Calculations on a Si atom (bonded to 3 Co of the surface) of reacted SiI4 (split into Si (on Co) and 4 × I (on Co)) on bare Co(0001) (coverage 1.19 per nm²) with RPBE ΔSCF on r2SCAN+rVV10 geometries (remark: not checked against measurements; other products may be lower) yield a core-level Si 2p3/2 binding-energy shift (relative to Si bonded to 4 I in gaseous SiI4, after adding the adsorbate-free surface's work function) of -4.67 eV.

With PBEsol ΔSCF on r2SCAN+rVV10 geometries, we obtain for a Si atom (in Cl5Si2; bonded to 2 Cl and Si, and to Ge of the surface) of reacted Si2Cl6 (split into Cl5Si2 (on Ge) and Cl (on Ge)) on bare Ge(100) slab with p(2×2) dimer buckling (adsorbate coverage of 0.78 per nm²) (remark: not checked against measurements; other products may be lower) a core-level Si 2p3/2 binding-energy shift (relative to Si bonded to 3 Cl and Si in gaseous Si2Cl6) of -2.76 eV.

With r2SCAN ΔSCF on r2SCAN+rVV10 geometries, we obtain for a Si atom (in SiH; bonded to H, and to 4 Mo of the surface) of reacted SiH3 (split into SiH (on Mo) and 2 × H (on Mo)) on clean Mo(110) surface (adsorbate coverage of 0.89 per nm²) (remark: not checked against measurements; other products may be lower) a core-level Si 2p3/2 binding-energy shift (relative to Si bonded to 4 H in gaseous SiH4, after adding the adsorbate-free surface's work function) of -3.93 eV, an initial-state part of the Si 2p3/2 shift (relative to Si bonded to 4 H in gaseous SiH4, after adding the adsorbate-free surface's work function) of 0.21 eV and a final-state (screening) part of the Si 2p3/2 shift (relative to Si bonded to 4 H in gaseous SiH4, after adding the adsorbate-free surface's work function) of -4.14 eV.

Calculations on a surface Si atom (bonded to 4 Ni and Si, and to C of the adsorbate; 0.1 Å above the adsorbate-free surface's top heavy atom) beside adsorbed MgCp2 (with a ligand detached from its metal) on pristine (010) facet of Pnma NiSi (smallest lattice constant b) (adsorbate coverage of 0.89 per nm²) with r2SCAN ΔSCF on r2SCAN+rVV10 geometries (remark: its lab check passed, but had no case like this; the thin slab distorts; the surface is metastable, as it has a lower form; partly dissociated, with a bond stretched by over 18%; at best metastable, as a reacted form is lower) yield a core-level Si 2p3/2 binding-energy shift (relative to the substrate's own line) of 0.03 eV, an initial-state part of the Si 2p3/2 shift (relative to the substrate's own line) of 0.08 eV and a final-state (screening) part of the Si 2p3/2 shift (relative to the substrate's own line) of -0.05 eV.

With r2SCAN ΔSCF on r2SCAN+rVV10 geometries, we obtain for a Si atom (bonded to C and 3 Cl) of intact adsorbed SiMeCl3 on O(2×2)/Ru(0001) surface with hcp-site O at 1/4 ML coverage (adsorbate coverage of 0.99 per nm²) (remark: not checked against measurements; at best metastable, as a reacted form is lower) a core-level Si 2p3/2 binding-energy shift (relative to Si bonded to C and 3 Cl in gaseous SiMeCl3, after adding the adsorbate-free surface's work function) of -1.12 eV, an initial-state part of the Si 2p3/2 shift (relative to Si bonded to C and 3 Cl in gaseous SiMeCl3, after adding the adsorbate-free surface's work function) of 0.87 eV and a final-state (screening) part of the Si 2p3/2 shift (relative to Si bonded to C and 3 Cl in gaseous SiMeCl3, after adding the adsorbate-free surface's work function) of -1.99 eV.

With PBEsol ΔSCF on r2SCAN+rVV10 geometries, we obtain for a Si atom (bonded to 2 H and 2 Cl, and to O of the surface) of intact adsorbed SiH2Cl2 on hydroxylated anatase TiO2(001), with 4.7 terminal OH per nm² (coverage 0.78 per nm²) (remark: not checked against measurements; the real surface's full reconstruction is left out; partly dissociated, with a bond stretched by over 18%) a core-level Si 2p3/2 binding-energy shift (relative to Si bonded to 2 H and 2 Cl in gaseous SiH2Cl2) of -1.31 eV.

With PBEsol ΔSCF on r2SCAN+rVV10 geometries, we obtain for a Si atom (bonded to 3 H and Si) of intact adsorbed Si2H6 on clean m-HfO2(001) (adsorbate coverage of 0.95 per nm²) (remark: not checked against measurements; the surface is metastable, as it has a lower form; at best metastable, as a reacted form is lower; a bond of the surface opens) a core-level Si 2p3/2 binding-energy shift (relative to Si bonded to 3 H and Si in gaseous Si2H6) of -0.47 eV.

With r2SCAN ΔSCF on r2SCAN+rVV10 geometries, we obtain for a Si atom (in H2ISi; bonded to 2 H and I, and to Ti of the surface) of the adsorbed product of the step SiH2I2 → SiH2I* + I* on bare TiN (100) substrate (adsorbate coverage of 0.86 per nm²) (remark: not checked against measurements; the program warned about the relaxation's electronic state; the product may have lower forms) a core-level Si 2p3/2 binding-energy shift (relative to Si bonded to 2 H and 2 I in gaseous SiH2I2, after adding the adsorbate-free surface's work function) of -5.15 eV, an initial-state part of the Si 2p3/2 shift (relative to Si bonded to 2 H and 2 I in gaseous SiH2I2, after adding the adsorbate-free surface's work function) of -2.76 eV and a final-state (screening) part of the Si 2p3/2 shift (relative to Si bonded to 2 H and 2 I in gaseous SiH2I2, after adding the adsorbate-free surface's work function) of -2.39 eV.

Calculations on a Si atom (bonded to H and 3 Cl, and to O of the surface) of intact adsorbed SiHCl3 on bare monoclinic ZrO2(-111) (coverage 0.75 per nm²) with r2SCAN ΔSCF on r2SCAN+rVV10 geometries (remark: not checked against measurements; at best metastable, as a reacted form is lower) yield a core-level Si 2p3/2 binding-energy shift (relative to Si bonded to H and 3 Cl in gaseous SiHCl3) of -1.52 eV, an initial-state part of the Si 2p3/2 shift (relative to Si bonded to H and 3 Cl in gaseous SiHCl3) of 0.08 eV and a final-state (screening) part of the Si 2p3/2 shift (relative to Si bonded to H and 3 Cl in gaseous SiHCl3) of -1.60 eV.

With r2SCAN ΔSCF on r2SCAN+rVV10 geometries, we obtain for a Si atom (in Cl3Si; bonded to 3 Cl, and to 3 Pd of the surface) of reacted Si2Cl6 (split into Cl3Si (on Pd), 2 × Cl (on Pd) and ClSi (on Pd)) on clean Pd(111) surface (adsorbate coverage of 0.95 per nm²) (remark: not checked against measurements; other products may be lower) a core-level Si 2p3/2 binding-energy shift (relative to Si bonded to 3 Cl and Si in gaseous Si2Cl6, after adding the adsorbate-free surface's work function) of -2.83 eV, an initial-state part of the Si 2p3/2 shift (relative to Si bonded to 3 Cl and Si in gaseous Si2Cl6, after adding the adsorbate-free surface's work function) of -0.27 eV and a final-state (screening) part of the Si 2p3/2 shift (relative to Si bonded to 3 Cl and Si in gaseous Si2Cl6, after adding the adsorbate-free surface's work function) of -2.56 eV.

With HSE06 ΔSCF on r2SCAN+rVV10 geometries, we obtain for a Si atom (in H8NSi3; bonded to 3 H and N; Si-N 1.78 Å) of reacted trisilylamine (split into H8NSi3 (on Ga and O) and H (on Ga)) on β-Ga2O3 (010) surface without adsorbates (adsorbate coverage of 0.73 per nm²) (remark: not checked against measurements; the surface is metastable, as it has a lower form; other products may be lower) a core-level Si 2p3/2 binding-energy shift (relative to Si bonded to 3 H and N in gaseous SiH3(NSi2H6)) of 0.86 eV.

Calculations on a Si atom (in ClH2Si; bonded to 2 H and Cl, and to N of the surface) of reacted SiH2Cl2 (split into ClH2Si (on N) and Cl (on Si)) on bare β-Si3N4(10-10) (coverage 0.76 per nm²) with PBEsol ΔSCF on r2SCAN+rVV10 geometries (remark: not checked against measurements; other products may be lower) yield a core-level Si 2p3/2 binding-energy shift (relative to Si bonded to 2 H and 2 Cl in gaseous SiH2Cl2) of -1.64 eV.

With r2SCAN ΔSCF on r2SCAN+rVV10 geometries, we obtain for a Si atom (bonded to N and 3 C) of intact adsorbed SiMe3(NEt2) on clean W(110) surface (adsorbate coverage of 0.88 per nm²) (remark: not checked against measurements; the hole is probably overscreened in this small cell) a core-level Si 2p3/2 binding-energy shift (relative to Si bonded to N and 3 C in gaseous SiMe3(NEt2), after adding the adsorbate-free surface's work function) of 0.43 eV and a final-state (screening) part of the Si 2p3/2 shift (relative to Si bonded to N and 3 C in gaseous SiMe3(NEt2), after adding the adsorbate-free surface's work function) of -1.78 eV.

With r2SCAN ΔSCF on r2SCAN+rVV10 geometries, we obtain for a Si atom (in C2H7NSi; bonded to H and N, and to 2 O of the surface) of the adsorbed product of the step O-H* + O-SiH(NMe2)2* → (O)2SiH(NMe2)* + HNMe2 (earlier: SiH(NMe2)3 binds at O-H and loses NMe2 as HNMe2) on amorphous InGaZnO4 with a surface OH density of 6.9 nm⁻² (adsorbate coverage of 0.86 per nm²) (remark: not checked against measurements; one small patch, and a learned potential made the glass; the surface is metastable, as it has a lower form; the product may have lower forms) a core-level Si 2p3/2 binding-energy shift (relative to Si bonded to H and 3 N in gaseous SiH(NMe2)3) of -0.20 eV, an initial-state part of the Si 2p3/2 shift (relative to Si bonded to H and 3 N in gaseous SiH(NMe2)3) of 0.49 eV and a final-state (screening) part of the Si 2p3/2 shift (relative to Si bonded to H and 3 N in gaseous SiH(NMe2)3) of -0.69 eV.

Calculations on a Si atom (bonded to O and 3 C) of gaseous hydroxytrimethylsilane (SiMe3(OH)) (single molecule in vacuum) with CCSD(T) with a fixed core hole on r2SCAN+rVV10 geometries yield a core-level Si 2p3/2 binding-energy shift (relative to Si bonded to 4 H in gaseous SiH4) of -0.63 eV.

Calculations on a Si atom (in C4H12NSi; bonded to 2 H and N, and to Si of the surface) of reacted SiH2(NEt2)2 (split into C4H12NSi (on Si) and C4H10N (on Si)) on bare Si(100), with buckled dimers (p(2×2)) (coverage 0.42 per nm²) with HSE06 ΔSCF on r2SCAN+rVV10 geometries (remark: not checked against measurements; other products may be lower) yield a core-level Si 2p3/2 binding-energy shift (relative to Si bonded to 2 H and 2 N in gaseous SiH2(NEt2)2) of 0.04 eV.